## La5P4Te (Immm)
r²SCAN+rVV10 results
elastic modulus c11: 133 GPa
elastic modulus c12: 24.4 GPa
elastic modulus c13: 68.6 GPa
elastic modulus c22: 171 GPa
elastic modulus c23: 24.3 GPa
elastic modulus c33: 132 GPa

## Sc2Zn2In (P4/mbm)
r2SCAN meta-GGA results
elastic modulus c11: 145 GPa
elastic modulus c12: 36.2 GPa
elastic modulus c13: 73.8 GPa
elastic modulus c33: 77.6 GPa
elastic modulus c44: 78.2 GPa
elastic modulus c66: 59.8 GPa

## Ag2CdGeTe2Se2 (C2)
r²SCAN+rVV10 results
elastic modulus c46: -0.9 GPa

## YVO4 (P4/nbm)
r2SCAN meta-GGA results
elastic modulus c11: 218 GPa
elastic modulus c12: 99.2 GPa
elastic modulus c13: 117 GPa
elastic modulus c33: 290 GPa
elastic modulus c44: 66.1 GPa
elastic modulus c66: 57.4 GPa